Calculated properties

TiTaMnPt (space group F-43m) / GW (G₀W₀@PBE) / density of states within about 0.2 eV of the Fermi level: 1.063 states/eV per atom / mean Fermi velocity: 2.971 10⁵ m/s
ZrZn2Si (space group No. 123), with the lattice vectors of TiZn2Si / r2SCAN+D3(BJ)-ATM / density of states within about 0.2 eV of the Fermi level: 0.200 states/eV per atom / mean Fermi velocity: 9.587 10⁵ m/s / Drude plasma energy (mean over directions): 6.209 eV / Drude plasma energy (in the basal plane): 6.619 eV / Drude plasma energy (along c): 5.297 eV / resistivity times mean free path, ρλ (mean over directions): 13.65 10⁻¹⁶ Ω m²
CsIn2 (space group No. 74) / HSEsol+SOC / density of states within about 0.2 eV of the Fermi level: 0.682 states/eV per atom
L12 MnPd3 (space group Pm-3m) / DFT (LDA) / density of states within about 0.2 eV of the Fermi level: 1.118 states/eV per atom / mean Fermi velocity: 2.947 10⁵ m/s / spin polarisation near the Fermi level: 3.14 % / largest spin moment on one atom: 3.837 μB; vs experiment: MnPd3 (long-period Cu3Au-type superlattice, I4/mmm): ordered moment = 4.1 μB (powder, for Mn, neutron diffraction)
Sc3RuAg2 (space group P4/mmm), +2% uniaxial strain along [001] / rev-vdW-DF2 / density of states within about 0.2 eV of the Fermi level: 0.748 states/eV per atom / energy relative to the unstrained cell: 1.772 meV/atom / uniaxial stress, positive in tension: 1.336 GPa
BaAl2Sn2 (space group I4/mmm) / DFT (PBEsol) / density of states within about 0.2 eV of the Fermi level: 0.319 states/eV per atom / Drude plasma energy (mean over directions): 4.589 eV / Drude plasma energy (in the basal plane): 4.558 eV / Drude plasma energy (along c): 4.650 eV / resistivity times mean free path, ρλ (mean over directions): 20.97 10⁻¹⁶ Ω m² / resistivity times mean free path, ρλ (in the basal plane): 21.87 10⁻¹⁶ Ω m²
HfGe2 (hafnium digermanide) (space group No. 63), +2% [001] uniaxial strain, lateral dimensions fixed / DFT (r2SCAN) / density of states within about 0.2 eV of the Fermi level: 0.258 states/eV per atom / energy relative to the unstrained cell: 5.102 meV/atom / uniaxial stress, positive in tension: 4.488 GPa
CrB-type calcium monosilicide (space group No. 63), uniaxial strain ε = -1% along [100] / hybrid DFT (HSE06) / density of states within about 0.2 eV of the Fermi level: 0.333 states/eV per atom / mean Fermi velocity: 4.387 10⁵ m/s / energy relative to the unstrained cell: 0.700 meV/atom / uniaxial stress, positive in tension: -0.935 GPa
Ni2CuAl3 (space group No. 164), with the lattice vectors of Pd2CuAl3 / TM / density of states within about 0.2 eV of the Fermi level: 0.295 states/eV per atom
Sn2AsS (space group No. 166), uniaxial strain ε = -3.6% along [11-20] / HISS / density of states within about 0.2 eV of the Fermi level: 0.367 states/eV per atom / mean Fermi velocity: 8.212 10⁵ m/s / uniaxial stress, positive in tension: -1.976 GPa
Y2GaSi2 (space group No. 71) / HSE12s / density of states within about 0.2 eV of the Fermi level: 0.410 states/eV per atom
TaTiMoS6 (space group No. 156) / rVV10 / density of states within about 0.2 eV of the Fermi level: 0.465 states/eV per atom
LaSn2 (space group No. 227), with the lattice vectors of LaIn2 / optB88-vdW / density of states within about 0.2 eV of the Fermi level: 0.818 states/eV per atom
TiIrRhSn (space group No. 119) / DFT (PBEsol) (remark: doubtful: the average over energy may be far from the value at the Fermi level itself, and can even change the other way) / density of states within about 0.2 eV of the Fermi level: 0.450 states/eV per atom / mean Fermi velocity: 2.501 10⁵ m/s
SnGe5C2 (space group No. 160), (0001) in-plane biaxial strain of -1.5% / hybrid DFT (HSE06) / density of states within about 0.2 eV of the Fermi level: 0.057 states/eV per atom / energy relative to the unstrained cell: 5.480 meV/atom / mean in-plane stress, positive in tension: -3.275 GPa
Mg2Cu3P (space group R-3m), on the lattice of Mg2Cu3As / DFT (PBEsol) / density of states within about 0.2 eV of the Fermi level: 0.274 states/eV per atom